Calculated properties

Compound; Case; Functional; Lowest Wiberg bond order from Sb to the ligand's carboxyl O; Highest Wiberg bond order from Sb to the ligand's carboxyl O; Wiberg bond order from Sb to hydroxide; Wiberg bond order from Sb to water
aqueous [Sb(C3H2O4)(OH)(H2O)]; "seesaw, singlet, ligand bound by 2 carboxyl O; ligand, in any protonation state: malonate"; ωB97M-V/SMD//B3LYP-D4 with no outer waters; 0.49; 0.54; 0.75; 0.23
aqueous [Sb(C2O4)(OH)(H2O)]; "distorted seesaw, singlet, ligand bound by 2 carboxyl O; ligand, in any protonation state: oxalate"; ωB97M-V/SMD//B3LYP-D4 with no outer waters; 0.45; 0.51; 0.77; 0.26